Formula  Space group  System  Functional  Remark  Atomic volume [A^3/atom]
HfMn2P2  I4/mmm  -  optPBE-vdW  -  13.3
TiNiAl6  C2/m  at 5 GPa  MACE-MPA-0 (machine-learned potential)  doubtful: it relaxed to a cell whose proportions differ from the given one's by over 8%  14.3